Simulation summary

* fluorinated bixbyite In2O3(111) at a bridging F coverage of 3.4 nm⁻², etch step HCl(g) → Cl (on 3 In) + H (on 1 O) (HCl splitting its H-Cl bond, starting over In and O), A_cell = 1.78 nm²: r²SCAN+rVV10 change in zero-point energy upon adsorption, before reaction 0.04 eV, ZPE correction to the reaction energy (separated reactants → product) 0.15 eV
* reaction Ru(CH3)Cp(CO)2(g) + 5 NH3(g) → Ru(s) + 5 HCN(g) + 2 CO(g) + 7 H2(g) + CH4(g): optB88-vdW//rev-vdW-DF2 (remark: this method missed its lab check, putting depositions too far uphill) electronic energy of reaction 10.44 eV, reaction Gibbs energy at 200 °C with all gaseous species at partial pressures of 1 bar 2.80 eV, reaction Gibbs energy at 300 °C with all gaseous species at partial pressures of 1 bar 1.59 eV, reaction Gibbs energy at 400 °C with all gaseous species at partial pressures of 1 bar 0.36 eV